{"formula": "α-Al2O3", "case": "O-Hf pair (O_i–Hf_Al), charge +2, spin 1/2, about C1 symmetry, nucleus: O with 4 Al at 1.88 to 2.08 Å and 1 O at 2.16 Å, 2.16 Å from the atom with the most spin", "xc": "PBEsol on HSE06 geometries", "isotropic hyperfine interaction with the oxygen-17 nucleus [MHz]": -26.1, "¹⁷O anisotropic HFCC A_aniso (A∥ = A_iso + 2A_aniso) [MHz]": -38.2, "¹⁷O nuclear quadrupole coupling e²Qq/h [MHz]": -1.49, "site spin magnetisation (Voronoi-cell integration) [electrons]": 0.234}